First-principles data

Compound & Symmetry & Case & Theory & Remark & Result \\
\hline
wurtzite GaN & P63mc & Fe on Ga's site next to Si on Ga's site, charge 0, C1 symmetry, local vibrational mode: the 8th highest of 8, in a phonon gap & r2SCAN & its lab check passed, but had no case like this & Δω$_{harm}$ (²⁸Si→³⁰Si at defect Si) -4.9 1/cm \\
bixbyite In2O3 & Ia-3 & Mo on In's site next to Si on In's site, charge +2, C1 symmetry, local vibrational mode: the highest of 4 found about its light atoms, mainly a stretch of O-Si & r2SCAN & its lab check passed, but had no case like this & Δω$_{harm}$ (²⁸Si→³⁰Si at defect Si) -8.1 1/cm; change in harmonic vibrational frequency on ¹⁸O labelling of one ¹⁶O lying 1.68 Å from the Si of the defect -24.3 1/cm \\
zinc-blende GaP & F$\bar{4}$3m & Si substitutional on Ga paired with a Si substitutional on Ga, charge 0, Cs symmetry, local vibrational mode: the 6th highest of 6, in a phonon gap & r2SCAN & its lab check passed, but had no case like this; the structure may be metastable in r2SCAN & harmonic frequency shift Δω of the defect with a ³⁰Si–³⁰Si pair relative to ²⁸Si–²⁸Si -1.4 1/cm \\